First-principles data

Calculations on an isolated pair of neutral S and Hg atoms (lowest electronic state found, spin-unrestricted) with scalar-relativistic r2SCAN yield a ⟨S²⟩ at 0.7 Å of 0.32, a ⟨S²⟩ at 0.8 Å of 0.00, a ⟨S²⟩ at 0.9 Å of 0.00, a ⟨S²⟩ at 1 Å of 0.00, a ⟨S²⟩ at 1.1 Å of 0.00 and a ⟨S²⟩ at 1.2 Å of 0.00.